First-principles data

Q: What does WC give for the I_S defect (site 3 of 3) in Cu2SiS3 (Fdd2) (1/12 substitution) (remark: doubtful: it includes the strain energy of another functional's geometry)?
A: The substitution energy E_sub is 2.06 eV.

Task: estimate the MACE-MPA-0 (machine-learned potential) result for the Ge_Ir defect in fcc Ir (Fm-3m) (1/27 substitution).
Answer: substitution energy E_sub 0.47 eV

Q: What does r2SCAN+rVV10 give for the Cd_Tl defect in RbTlI2 (R3m) (1/7 substitution)?
A: The substitution energy E_sub is 1.45 eV.

Q: What does vdW-DF2 give for Bi substituting for Hg in MgHgZnTe3 (Cm) (1 in 6) (remark: doubtful: it includes the strain energy of another functional's geometry)?
A: The substitution energy E_sub is 0.79 eV.

Q: What does DFT (r2SCAN) give for the P_Se defect (next to 3 Cu and 1 Ta) in ordered Cu3Ta0.5Nb0.5Se4 (I-4m2) (1/16 substitution)?
A: The substitution energy E_sub is 1.53 eV.

Task: estimate the hybrid DFT (HSE06) result for the Hf_Ti defect (site 4 of 4) in Ti8CN4 (P-4m2) (1/16 substitution).
Answer: substitution energy E_sub 0.26 eV

Task: estimate the hybrid DFT (HSE06) result for the Si_Ga defect (site 2 of 4) in Sr3Ga8 (C2/m) (1/24 substitution).
Answer: substitution energy E_sub 0.05 eV

Task: estimate the r2SCAN+D3(BJ)-ATM result for the Ge_Ga defect (site 2 of 2) in ordered Ga0.75Al0.25P (I-42m) (1/15 substitution).
Answer: substitution energy E_sub 2.02 eV